BN (F4̄3m), Cuᵢ, charge -1 by HSE (remark: from a small supercell, whose images affect the defect strongly) -> d(Cu–B) to the closest B atom 1.72 Å, bond-stretching force constant k between Cu and its nearest B neighbor 23.8 eV/Å², d(Cu–N) to the closest N atom 1.76 Å, bond-stretching force constant k between Cu and its nearest N neighbor 25.3 eV/Å², d(Cu–N) for the 2nd–3rd nearest N atoms 1.81 Å, radial force constant kr between Cu and each of the 2nd to 3rd closest neighbouring N atoms 17.8 eV/Å²